Simulation summary

Cd2SeTe (P4/nmm) / SCAN+rVV10 / mean density of states in a window of roughly ±0.2 eV centred on E_F 0.246 states/eV per atom
Sc₂YLa₃O₉ (Cm, #8), neutral scandium-site vacancy (VSc) (4-fold site), 45-atom simulation cell / SOGGA (remark: doubtful: the moment doesn't fit the electron count, so bands are partly filled on this k-mesh) / calculated largest E_g near the Fermi energy 2.874 eV / calculated energy of the lowest unoccupied state relative to the highest occupied state 0.000 eV
ZrMgN₂ (I4₁/amd, #141), (101) slab, t_film = 4.0 Å / GGA-PBEsol / EA 2.41 eV
Pb4SnSe2Te3 (C2/m), (010) surface, 6.7 Å film / HSE / calculated band-gap energy 0.00 eV
Ga₆InP₇ (R3m, #160), zinc dopant on a gallium site (ZnGa) (site 1 of 6), 1 of 18 replaced / HSE (remark: doubtful) / calculated largest E_g near the Fermi energy 1.876 eV
Al₂Ti₈C₃N₃ (P3m1, #156), niobium dopant on a titanium site (NbTi) (site 4 of 8), 4.17% Nb-doped / HISS / mean density of states in a window of roughly ±0.4 eV centred on E_F 0.292 states/eV per atom
Al₄CuNi₂ (R3̄m, #166) / GGA-PBEsol / mean density of states in a window of roughly ±0.2 eV centred on E_F 0.348 states/eV per atom / isotropic shear modulus μ (Hill approximation) 59.48 GPa / Hill-averaged Young's modulus 156.0 GPa / elastic stiffness constant C11 239.7 GPa / elastic stiffness constant C12 112.3 GPa / elastic stiffness constant C13 74.76 GPa
beta-cristobalite SiO2 (I-42d) / r²SCAN / isotropic shear modulus μ (Hill approximation) 32.76 GPa / Hill-averaged Young's modulus 67.71 GPa / elastic stiffness constant C11 89.17 GPa / elastic stiffness constant C12 -44.19 GPa / elastic stiffness constant C13 14.82 GPa / elastic stiffness constant C33 90.03 GPa [expt.: SiO2 (amorphous, glass): shear modulus = 31 GPa; SiO2 (amorphous, vitreous): Young's modulus = 73 GPa (298 K)]
PtNb2Te6 (C2/m) / r2SCAN+rVV10 / mean density of states in a window of roughly ±0.4 eV centred on E_F 0.271 states/eV per atom
HfZrCGe (P-6m2), neutral Zr-on-Hf antisite, 32-atom cell, from the pure elements / vdW-DF3-opt1 (remark: doubtful: it includes the strain energy of another functional's geometry) / formation energy E_f -0.02 eV
double perovskite WNiCa₂O₆, platinum dopant on a nickel site (PtNi), 1 of 4 replaced / r2SCAN+rVV10 / energy of substitution 3.79 eV
Cd₈S₅Te₃ (Cm, #8), neutral sulfur-site vacancy (VS) (site 2 of 5), 32-atom simulation cell / HSE / calculated largest E_g near the Fermi energy 1.178 eV / calculated energy of the lowest unoccupied state relative to the highest occupied state 1.178 eV